Ag6TiLa [No. 194] was studied in r2SCAN, where its enthalpy of formation equals 0.06 eV/atom.

Al2WAs4 [No. 31] was studied in r²SCAN+rVV10, where its enthalpy of formation equals -0.31 eV/atom.

SnFe4Se3S2 [No. 15] was studied in r²SCAN+rVV10, where its enthalpy of formation equals -0.37 eV/atom.

FeCsO2 [No. 122] was studied in r²SCAN+U, where its enthalpy of formation equals -1.78 eV/atom.

IrMgBiNaO6 [No. 146] was studied in HSE06, where its enthalpy of formation equals -1.31 eV/atom.

Within r2SCAN, Ge2S3F2 [No. 14] is found to have an enthalpy of formation of -1.17 eV/atom.

Within r2SCAN, Mn2V4C5 [No. 166] is found to have an enthalpy of formation of -0.41 eV/atom.

TaAgBa2O5 [No. 139] was studied in r2SCAN, where its enthalpy of formation equals -2.71 eV/atom.

Within r²SCAN+rVV10, Y4Be4(BO4)[B3O8(OH)2](OH)6 [P1] is found to have an enthalpy of formation of -2.60 eV/atom.

Ni2O3 [No. 70] was studied in r²SCAN+U, where its enthalpy of formation equals -0.86 eV/atom. Measurements on Ni2O3 (phase not stated) find a formation enthalpy of -489.5 kJ/mol.

Within r²SCAN+U, KSrLaTi2ReO9 [P3c1] is found to have an enthalpy of formation of -3.03 eV/atom.

WCuNO6 [No. 2] was studied in r²SCAN+rVV10, where its enthalpy of formation equals -1.28 eV/atom.